DFT results

* Au3CuBa8 [C2/m]: r2SCAN avg. distance from Cu to its 8 NNs 3.413 Å, avg. distance from Au to its 8 NNs 3.420 Å